Computed values

Within DFT (r2SCAN), HfZnGe in I4/mmm is found to have a volume of 16.9 Å³/atom.
NiAlP in F-43m, #216 was studied in DFT (r2SCAN), where its volume equals 13.3 Å³/atom.
Within DFT (r2SCAN), HfTi<sub>2</sub>Nb in P2<sub>1</sub>/m, #11 is found to have a volume of 18.8 Å³/atom.
Within DFT (r2SCAN), Rh<sub>2</sub>HfIn in P4/mmm, #123 is found to have a volume of 16.8 Å³/atom.